DFT results

formula  space group  system  theory  remark  result
monoclinic RaWN3  C2/m  -  r²SCAN  -  electron density of states mass 5.2 m_e; effective density of conduction states at 300 K 3e+20 per cm³; distance to the next conduction band 0.50 eV; hole mass 2.4 m_e; hole density of states mass 4.7 m_e; effective density of valence states at 300 K 2.6e+20 per cm³
monoclinic Pu(TeO3)2  P21/c  -  r²SCAN+U  -  mean Bader basin volume (Pu) 15.8 Å³; mean Bader basin volume (Te) 18.3 Å³; mean Bader basin volume (O) 14.2 Å³
orthorhombic RbEuI3  Cmcm  -  r²SCAN+rVV10  -  magnetisation 0.38 T
tetragonal Sc2Ru2Ga  P4/mbm  -  r²SCAN  -  quadrupole coupling size (Ru) 82.2 MHz; highest NQR line (Ru) 23.4 MHz; field gradient Vzz (Ga) 13.4 ×10²¹ V/m²; field gradient's asymmetry (Ga) 0.00; quadrupole coupling size (Ga) 55.5 MHz; highest NQR line (Ga) 27.7 MHz
BaPdSn4  Cmcm  -  r²SCAN  -  mean Bader charge (Ba) 1.20 e; mean Bader charge (Pd) -0.83 e; mean Bader charge (Sn) -0.09 e
monoclinic C16H17BrO4  P21  -  HSE06  -  calculated band gap 4.41 eV
FrAs4O6At  P6/mmm  -  r²SCAN+rVV10 shifted to the HSE06 gap  -  refractive index at 589 nm (across c) 2.26; refractive index at 589 nm (along c) 2.07
trigonal Ba3AgSb2O9  P-3m1  -  r²SCAN  -  formation energy -2.08 eV per atom
tetragonal ScMnNiGe2  I-4m2  -  r²SCAN  -  field gradient Vzz (Sc) -0.20 ×10²¹ V/m²; field gradient's asymmetry (Sc) 0.87; quadrupole coupling size (Sc) 1.06 MHz; highest NQR line (Sc) 0.209 MHz; field gradient Vzz (Mn) -0.50 ×10²¹ V/m²; field gradient's asymmetry (Mn) 0.72
tetragonal Mg2Pt5Cu  I4/mmm  -  r²SCAN  -  mean Bader basin volume (Mg) 4.9 Å³; mean Bader basin volume (Pt) 19.3 Å³; mean Bader basin volume (Cu) 12.3 Å³
RbNaCa2Cl6  R3  -  r²SCAN+rVV10  -  mean Bader charge (Rb) 0.87 e; mean Bader charge (Na) 0.90 e; mean Bader charge (Ca) 1.60 e; mean Bader charge (Cl) -0.83 e
tetragonal Ta2VRu  P4/mmm  -  r²SCAN  -  quadrupole coupling size (V) 4.98 MHz; highest NQR line (V) 1.07 MHz; field gradient Vzz (Ru) -4.78 ×10²¹ V/m²; field gradient's asymmetry (Ru) 0.00; quadrupole coupling size (Ru) 53.2 MHz; highest NQR line (Ru) 15.9 MHz
triclinic Pb4O2(SO4)(OH)2  P-1  -  r²SCAN+rVV10  -  elastic constant (C11) 45.1 GPa; elastic constant (C12) 32.0 GPa; elastic constant (C13) 15.5 GPa; elastic constant (C22) 62.2 GPa; elastic constant (C23) 22.6 GPa; elastic constant (C33) 77.8 GPa
TaVMn  Imma  -  r²SCAN  -  sizes of spin moments (with spin-orbit coupling, Mn) 1.90 μB
monoclinic Fe2VTe4  C2/m  -  r²SCAN  -  elastic constant (C11) 21.3 GPa; elastic constant (C12) 13.4 GPa; elastic constant (C13) 17.2 GPa; elastic constant (C22) 68.3 GPa; elastic constant (C23) 26.2 GPa; elastic constant (C33) 50.9 GPa
trigonal Pt3Sb2  P-3m1  121Sb nuclear gamma resonance (NGR) spectrum  r²SCAN  -  isomer shift against InSb (Sb) -0.36 mm/s; quadrupole coupling (Sb) -7.00 mm/s; field gradient Vzz (Sb) 16.0 ×10²¹ V/m²; field gradient's asymmetry (Sb) 0.00
Tb2Au2In  P4/mbm  -  r²SCAN  -  wavelength (dip in reflectance) 540 nm; reflectance (dip in reflectance) 44 %
monoclinic RbGaH2AsO4F3  C2/c  -  r²SCAN  -  electron mass (at 18° from a) 0.53 m_e; electron mass (along b) 0.56 m_e; electron mass (at 18° from the normal to the ab plane) 0.60 m_e
trigonal SrU2S6  P-31m  -  r²SCAN+rVV10  -  electron density of states mass 19 m_e; effective density of conduction states at 300 K 2e+21 per cm³; distance to the next conduction band of its spin 0.00 eV; hole density of states mass 29 m_e; effective density of valence states at 300 K 4e+21 per cm³; distance to the next valence band of its spin 0.00 eV
trigonal ZnAl2  P-3m1  -  r²SCAN  -  quadrupole coupling size (Al) 1.04 MHz; highest NQR line (Al) 0.311 MHz
orthorhombic KLiPuS3  Cmcm  -  r²SCAN  -  quadrupole coupling size (Li) 0.052 MHz; highest NQR line (Li) 0.029 MHz
orthorhombic LaMgNi2  Pnma  -  r²SCAN  -  width of hyperbolic range 0.00 eV; mean interband ε2 from 800 to 2500 nm 41
La4FeSn8  Pmm2  -  r²SCAN  metallic, and in good metals electrons carry most of the heat  bulk over shear modulus 1.65; longitudinal sound speed 3.78 km/s; transverse sound speed 2.19 km/s; mean sound speed 2.43 km/s; Debye temperature 237 K; minimum lattice thermal conductivity 0.49 W/(m K)
tetragonal KCeCuTe4  P4/nmm  -  r²SCAN+rVV10  -  formation energy -0.99 eV per atom